Q: What does r2SCAN-D4/SMD//B3LYP-D4 give for the aqueous cleavage of the Si-N bond of Si(NHSiH3)2(NH2)-NHSiH3 (a cluster model of silicon nitride) by HO2⁻ (keeping its O-O bond) (3 further explicit waters, etchant at 1 mol/L, associative path) (remark: this method missed its lab check; ωB97M-V's Si-N barriers are far below those from measured etch rates)?
A: The Gibbs energy barrier at 25 °C (largest rise from the reactants or any minimum reached first) is 44.0 kJ/mol and the log10 of the Eyring rate per bond in s⁻¹ (25 °C, 1 mol/L of etchant) is 5.1.